According to HISS, interstitial O in a-InGaZnO4 cooled at a rate of 3 K ps⁻¹ (mean over sites) (remark: a learned potential made the glass; not checked against measurements; it may sooner change its charge at most sites; a lower hop is often missed) has a lowest single-hop barrier (charge 0, the O-O bond passes to another pair of O) of 1.64 eV.